DFT results

## Y$_{3}$Rh$_{2}$In (P4/mmm, No. 123)
DFT-PBEsol results
formation energy: -0.72 eV/atom